DFT results

Task: estimate the LAK ΔSCF on r2SCAN geometries result for an O atom (neighbours Ga at 1.80 Å (which has 3 O), Zn at 1.91 Å (4 O), Zn at 1.96 Å (4 O); 2.73 Å from the defect) at an O vacancy holding one H (charge -1; as H on metal; the missing O was bonded to 2 In, 1 Ga and 1 Zn; nearest metals Ga at 2.0 Å, In at 2.2 Å, In at 2.2 Å, Zn at 2.3 Å and In at 3.4 Å) in amorphous In-Ga-Zn oxide (In:Ga:Zn = 5:1:3) (remark: not checked against measurements; a learned potential made the glass; it may ionize in a larger cell; metals trap two of the electrons, and in HSE06 such forms are almost never as stable as charge +1; without the cell's charged background, about 0.2 eV higher per unit of positive charge).
Answer: XPS chemical shift ΔE_b of the O 1s level relative to its mean in the defect-free film -0.13 eV

Q: What does PBEsol ΔSCF on HSE06 geometries give for an O atom (bonded to 2 Si at 1.61 Å with an angle of 152°; 2.2 Å from the defect's centre; 2.2 Å into the amorphous SiO2 from the interface) at an O vacancy (charge 0; 0.2 Å into the amorphous SiO2 from the interface) in a stack of SiO2-covered Si(110) (remark: atoms' shifts narrowly missed their lab check; one small model of the interface)?
A: The O 1s core-level shift relative to the same atom in the defect-free structure is -0.12 eV, the O 1s chemical shift due to initial-state effects, relative to the same atom in the defect-free system is 0.24 eV and the final-state contribution to the O 1s core-level shift relative to the same atom without the defect is -0.36 eV.

Task: estimate the HSE06 ΔSCF on r2SCAN geometries result for the V_O defect in alpha-alumina [R-3c, rhombohedral] (charge -2, atom: O with 3 Al at 1.74 to 1.83 Å, 2.9 Å from the defect) (remark: such values missed their lab check).
Answer: O 1s core-electron binding energy shift (ΔCEBE) relative to the pristine lattice -2.20 eV

Q: What does PBEsol ΔSCF on r2SCAN+rVV10 geometries give for an O atom (in C5H7O2; bonded to C, and to Hf of the surface) of reacted acetylacetone (enol) (split into C5H7O2 (on Hf) and H (on O)) on hydroxylated monoclinic HfO2(001) surface (7.6 bridging OH/nm²) (coverage 0.95 per nm²) (remark: not checked against measurements; other products may be lower)?
A: The ΔBE(O 1s) relative to gas-phase acacH (O bonded to C) is -0.86 eV.

Q: What does HSE06 ΔSCF on r2SCAN geometries give for F on O's site next to interstitial H in beta-Ga2O3 [C2/m] (charge 0, on the O site with 3 Ga at 1.84 to 1.94 Å, atom: O with 3 Ga at 1.84 to 1.87 Å, 2.3 Å from the defect) (remark: such values missed their lab check)?
A: The O 1s core-level shift relative to the same site in the perfect crystal is -0.69 eV and the ΔE_B(O 1s) relative to the perfect-crystal O site average is -0.56 eV.

Q: What does r2SCAN ΔSCF on r2SCAN+rVV10 geometries give for an O atom (in ClMoO2; bonded to Mo; accepting an H bond from O; one of 2 alike) of the adsorbed product of the step O-H* + MoO2Cl2 → O-MoO2Cl* + HCl on OH-terminated 4H-SiC(0001) (one OH per surface Si atom) (coverage 1.02 per nm²) (remark: not checked against measurements; an idealized termination; the product may have lower forms; less sure, as electrons probably drifted into a level that the hole pulls down)?
A: The ΔBE(O 1s) vs. O bonded to Mo in MoO2Cl2(g) is -3.03 eV and the core-hole screening part of the O 1s CLS relative to O bonded to Mo in an isolated MoO2Cl2 molecule is -1.48 eV.

Q: What does r2SCAN ΔSCF give for an O atom (neighbours Zn at 1.99 Å (which has 4 O), Zn at 2.01 Å (4 O), Zn at 2.03 Å (3 O), Zn at 2.04 Å (4 O); 3.33 Å from the defect) at an O vacancy holding two H (charge 0; as two H on metals; the missing O was bonded to 2 In and 2 Zn; nearest metals Zn at 1.9 Å, Zn at 2.3 Å, In at 2.4 Å, In at 2.6 Å and Zn at 2.7 Å) in amorphous In-Zn oxide (In:Zn = 1:3) (remark: not checked against measurements; a learned potential made the glass; includes a lasting rearrangement of the glass)?
A: The XPS chemical shift ΔE_b of the O 1s level relative to its mean in the defect-free film is 0.07 eV.

Q: What does r2SCAN ΔSCF on r2SCAN+rVV10 geometries give for an O atom (bonded to C, and to 2 Mo of the surface) of intact adsorbed CF3COOH on pristine molybdenum (110) substrate (coverage 0.89 per nm²) (remark: not checked against measurements)?
A: The O 1s binding energy shift relative to O bonded to C in gas-phase CF3COOH (work function of the adsorbate-free surface added) is -3.41 eV, the O 1s BE shift, initial-state part (adsorbate-free surface WF added, reference: O bonded to C in gas-phase CF3COOH) is 0.65 eV and the screening term in ΔE_B(O 1s) relative to C-bound O in CF3COOH(g), with the adsorbate-free work function φ added to the Fermi-referenced E_B is -4.06 eV.

Task: estimate the r2SCAN ΔSCF result for a N_O-V_O pair in m-zirconia (charge -1, on the O site with 4 Zr at 2.15 to 2.27 Å, atom: O with 3 Zr at 2.03 to 2.17 Å and 1 N at 2.58 Å, 2.6 Å from the defect) (remark: such values missed their lab check).
Answer: O 1s core-level shift relative to the same site in the perfect crystal -0.38 eV, ΔE_B(O 1s) relative to the perfect-crystal O site average -0.61 eV, initial-state contribution to the O 1s core-level shift relative to the same site in the perfect crystal -0.32 eV and final-state relaxation contribution to the O 1s BE shift from the perfect-lattice value at the same site -0.06 eV

Task: estimate the PBEsol ΔSCF on HSE06 geometries result for an O atom (bonded to 1 Si at 1.62 Å, 1 Hf at 2.09 Å and 1 La at 2.65 Å; 0.2 Å into the amorphous HfO2 from the SiO2/HfO2 interface nearest the channel's upper face) in a stack of HfO2/SiO2 doped with La on (001)-oriented Si (remark: atoms' shifts narrowly missed their lab check; one small model of the interface; includes this model's interface dipole).
Answer: O 1s core-electron binding-energy shift ΔE_b against the interior average of the amorphous SiO2 on the top face of the channel -1.12 eV, initial-state O 1s CLS vs. the mean line inside a-SiO2 on the upper channel face -0.53 eV and O 1s BE shift due to final-state effects, relative to the average line inside the amorphous SiO2 layer on the upper side of the channel -0.59 eV

Q: What does PBEsol ΔSCF on r2SCAN+rVV10 geometries give for an O atom (bonded to 2 Si of the surface) of reacted NO (split into N (on Ni and Si) and O (on Si)) on bare NiSi(010), in the setting Pnma, whose b is the shortest axis (coverage 0.89 per nm²) (remark: not checked against measurements; the thin slab distorts; the surface is metastable, as it has a lower form; other products may be lower)?
A: The ΔE_B(O 1s) relative to O bound to 2 H in H2O(g), with the adsorbate-free work function φ added to the Fermi-referenced E_B is -4.61 eV.

Task: estimate the LAK ΔSCF on r2SCAN geometries result for an added O atom (bonded to 6 W at 1.95 to 2.63 Å; 3.3 Å into the electrode from the electrode's outer plane) at interstitial O (3.3 Å into the electrode from the electrode's outer plane) in a stack of W(110)/a-Al2O3/W(110) stack with 6.2 extra O atoms per nm² (remark: atoms' shifts narrowly missed their lab check; one small model of the interface; the stack has a lower, rebuilt form; the shift's zero is unsure by a few tenths of an eV; includes this model's interface dipole).
Answer: O 1s BE shift (reference: mean peak position in defect-free amorphous Al2O3, 3–5.5 Å from the metal) -0.20 eV